Calculated properties

| Crystal | Space group | System | Theory | Remark | Result |
|---|---|---|---|---|---|
| Pd5AgP | P4/mmm | - | RPBE | not checked against measurements | Sharvin conductance per unit area through the (001) plane 0.551 ×10¹⁵ S/m²; Sharvin conductance per unit area through the (100) plane 0.545 ×10¹⁵ S/m²; Sharvin conductance per unit area through the (110) plane 0.585 ×10¹⁵ S/m²; Sharvin conductance per unit area through the (101) plane 0.558 ×10¹⁵ S/m²; Sharvin conductance per unit area through the (111) plane 0.574 ×10¹⁵ S/m²; mean ballistic G/A, averaged over all planes 0.560 ×10¹⁵ S/m² |
| the gas-phase dissociation iPr-fmd⁻ → (CH3)2CHNCHN⁻ + iPr | - | parent molecule: the neutral radical of the N,N'-diisopropylformamidinato ligand | ωB97M-V//ωB97X-D3(BJ) | not checked against measurements | dissociation energy D_0 3.30 eV |
| the gas-phase ion-pair formation e⁻ + Sn(SH)3 → Sn(SH)2⁺ + SH⁻ + e⁻ | - | - | r²SCAN-D4//ωB97X-D3(BJ) | not checked against measurements | thermochemical reaction threshold ΔE(0 K) 7.85 eV |
| α-quartz SiO2 | - | Al–F complex (Al_Si–F_i), charge +1, spin 1/2, about C1 symmetry, nucleus: Al with 4 O at 1.66 to 1.86 Å, part of the defect, 1.74 Å from the atom with the most spin | r²SCAN on HSE06 geometries | a lower, rearranged state exists; HSE06, which gave the structure, may spread the hole too far | e²qQ/h of ²⁷Al -17.6 MHz; spin density integrated over the atom's Voronoi cell -0.010 electrons |
| the gas-phase ion-pair formation e⁻ + GeCl4 → GeCl3⁺ + Cl⁻ + e⁻ | - | - | CCSD(T)//ωB97X-D3(BJ) | not checked against measurements | thermochemical reaction threshold ΔE(0 K) 8.75 eV |
| Si2 adsorbed on Mo(321) | - | - | rev-vdW-DF2 | an adsorbate's atoms are at most weakly bonded to each other | minimum adsorbate–surface Si–Mo distance 2.53 Å; Si–Si bond distance in the adsorbate 2.65 Å |
| amorphous InGaZnO4 | - | O atom (bonded to 1 In and 2 Ga; 3.86 Å from the defect) at an O vacancy holding two H (charge +2; as one H on metal and a hydroxyl; the missing O was bonded to 3 In and 1 Zn; nearest metals In at 1.8 Å, Zn at 2.0 Å, In at 2.4 Å, In at 2.6 Å and Ga at 3.5 Å) | r2SCAN meta-GGA | not checked against measurements; a learned potential made the glass; includes a lasting rearrangement of the glass; without the cell's charged background, about 0.2 eV higher per unit of positive charge; with the core hole its sign may differ | initial-state O 1s core-level shift (CLS) from the mean O binding energy in the defect-free film -0.02 eV; initial-state O 1s core-level binding energy shift relative to the same atom in the defect-free structure 0.11 eV |
| gas-phase dissociative ionization e⁻ + SnMe2(NH2) → SnMe2 + NH2⁺ + 2 e⁻ | - | - | B2GP-PLYP-D3(BJ)//ωB97X-D3(BJ) | not checked against measurements | thermochemical reaction threshold ΔE(0 K) 13.14 eV |
| aqueous oxidation of the Si-C bond of Si(OSiH3)3-CH3 (a cluster model of a low-k organosilicate) by HO2⁻ | - | with 3 extra water molecules treated explicitly, 1 mol L⁻¹ etchant, oxidation via a multistep mechanism | ωB97M-V/C-PCM//B3LYP-D4 | this method missed its lab check | G(reactant complex) − G(separated reactants) at 25 °C 33.5 kJ/mol; G(TS1) − G(separated reactants) for Si–O formation at 25 °C 47.4 kJ/mol; relative Gibbs energy of the intermediate adduct (25 °C, separated reactants taken as zero) 16.9 kJ/mol; Gibbs free energy change from the separated reactants to the product complex at 25 °C -338.3 kJ/mol |
| ordered Hf0.5Zr0.5O2 | Cmmm | substitutional In on the Hf site (In_Hf) | r2SCAN meta-GGA | - | number of unpaired spins in charge state 0 1; number of unpaired spins in charge state -1 0.0 |
| Al–H bond scission of AlH* to Al* + H* over Rh(111) | - | - | r²SCAN+rVV10//rev-vdW-DF2 | the same calculation in rev-vdW-DF2 missed its lab check; an earlier saddle may be higher; the slab's lower magnetic state isn't used | intrinsic activation energy of the surface step, from the adsorbed reactant 0.09 eV |
| Ru(0001), with a quarter layer of O in hcp hollows (2×2) | - | N atom (bonded to 2 C and Mo; N-C 1.45 to 1.46 Å, N-Mo 2.00 Å) of intact adsorbed Mo(NMe2)4, coverage 0.99 per nm² | r²SCAN+rVV10 | partly dissociated, with a bond stretched by over 18% | height h above the top non-H atom of the adsorbate-free slab 2.8 Å |
| ordered Ge0.25Si0.75 | P-4m2 | interstitial Zn (Zn_i), chemically ordered alloy | HSE06 hybrid DFT | a further charge may be stable; a lower state may be missing; this method missed its lab check | q_min (lowest stable charge state) 0.00 e |
| gas-phase reaction ScCl3 + CH3OH → Sc(CH3O)Cl2 + HCl | - | - | collision-limit rate theory on ωB97M-V//ωB97X-D3(BJ) | this method missed its lab check on rates; no saddle was found, and the real rate may be far lower; the pair may be trapped as a complex | upper bound on log10 k_HPL at 100 °C (k in cm³/molecule/s) -10.3; upper bound on log10 k_HPL at 200 °C (k in cm³/molecule/s) -10.0; upper bound on log10 k_HPL at 300 °C (k in cm³/molecule/s) -9.9; upper bound on log10 k_HPL at 400 °C (k in cm³/molecule/s) -9.8 |
| a-Si3N4 with 4.3 NH2/nm² and 4.3 NH/nm² | - | reaction N-H* + PCl3 → N-PCl2* + HCl, supercell area 1.16 nm², p_gas = 10 Pa | transition-state theory on rev-vdW-DF2//r²SCAN+rVV10 | this method missed its lab check on sticking probabilities; its edge-sharing tetrahedra may be unusually reactive; one patch of a glass that a learned potential made; the adsorbed molecule has a nearly broken bond; the slab has a lower form | Arrhenius activation energy of the reaction from the adsorbed state at 250 °C 0.28 eV; log10 of the forward rate constant from the adsorbed state (s⁻¹) at 250 °C 9.7 |
| dissociative electron attachment to gas-phase SeOF yielding F⁻ and SeO | - | - | CCSD(T)//ωB97X-D3(BJ) | not checked against measurements | thermochemical reaction threshold ΔE(0 K) 0.07 eV |
| dissociative electron attachment to gas-phase AsFCl2 yielding F⁻ and AsCl2 | - | - | B2GP-PLYP-D3(BJ)//ωB97X-D3(BJ) | not checked against measurements | thermochemical reaction threshold ΔE(0 K) 1.12 eV |
| rutile TiO2 | - | (111) film strained 50% of the way to the lattice of SnO2, space group Cc, the ideal rutile cell's axes a ≤ b | DFT-LDA | not checked against measurements; the cell is polar, so this may be a frozen ferroelectric's response; undoped rutile TiO2 comes out much too soft | ionic polarization calculated from formal charges 14.7 μC/cm² |
| Si at Hf's lattice site in an m-HfO2(001) stack between Ti3AlC(001) electrodes | - | site 2.9 Å from the electrode's outer plane (interface 1), 6 O neighbours, 7.5×10¹³ /cm² | r2SCAN meta-GGA | one site in one model; far spins add noise; not checked against measurements | ΔEf at EF = EF(electrode), w.r.t. Si and hcp-Hf 2.93 eV |
| H3PO4-assisted Si-O hydrolysis step in aqueous etching of SiO2 (modeled by the Si(OSiH3)2F-OSiH3 cluster) | - | associative attack at 1 molar etchant, with 3 more water molecules included explicitly | LC-ωPBE-D3(BJ)/SMD//B3LYP-D4 | this method missed its lab check | G(reactant complex) − G(separated reactants) at 25 °C 28.9 kJ/mol; G(TS1) − G(separated reactants) for Si–O formation at 25 °C 61.4 kJ/mol; G_rel of the 1st intermediate (adduct, T = 25 °C, referenced to separated reactants) 46.7 kJ/mol; relative free energy at 25 °C of the adduct formed as the second intermediate, with the sum of the isolated reactants set to zero 57.9 kJ/mol; Gibbs energy of the third reaction intermediate (adduct) minus the summed Gibbs energies of the individual reactants at 25 °C 59.7 kJ/mol; Gibbs free energy change from the separated reactants to the product complex at 25 °C 41.1 kJ/mol |
| gaseous ZrOBr | - | name: bromooxozirconium | B2GP-PLYP-D3(BJ)//ωB97X-D3(BJ) | not checked against measurements | vertical ionization potential 7.12 eV; ionization energy (adiabatic) 7.10 eV; AEA 1.50 eV; negative-ion vertical detachment energy 1.53 eV |
| the aqueous oxidation of the Ge-H bond of GeH(SiH3)(OH)-H (a cluster model of SiGe) by HO2⁻ | - | 3 further explicit waters, etchant at 1 mol/L, an alternative to the lowest path found, one-step oxidation | ωB97M-V/SMD//B3LYP-D4 | this method missed its lab check; probably too high, as this functional overestimates saddles with a long O-O bond; ωB97M-V's barriers for Ge and SiGe are far above those from measured etch rates | effective activation Gibbs energy at 25 °C (maximum rise above the lowest preceding minimum, reactants included) 132.0 kJ/mol |
| HfO2 | - | recoiling O atom, monoclinic baddeleyite structure, axes a < b < c, β = 99°, bonded to 4 Hf, 192-atom cell at 0 K, kicked about 3° off the line of one of its bonds, towards that neighbour, 3° from pointing at a bonded neighbour, 53° from the c axis, on a line that passes 0.1 Å from the Hf atom 2.1 Å ahead, one trajectory after a recoil of 35.7 eV | HSE06 on r²SCAN geometries | not checked against measurements; the pseudopotentials are a few % off in the closest collision | excess potential energy ΔE_pot over the pristine lattice at the trajectory's highest-energy snapshot 32.82 eV |
| cyclo[CH2CH2CH2CH2CH2]* → cyclo[CH2CH2CH2CH2CH]* + H* on Al-terminated θ-CuAl2(001) | - | - | rev-vdW-DF2 | not checked against measurements | energy of reaction with all species adsorbed separately 0.27 eV |